optB88-vdW run on ordered Al₀.₇₅Ga₀.₂₅As (Cm) (remark: doubtful: it includes the strain energy of another functional's geometry) finished: alloy formation enthalpy from the P63mc parent compounds GaAs and AlAs = 2.198 meV atom⁻¹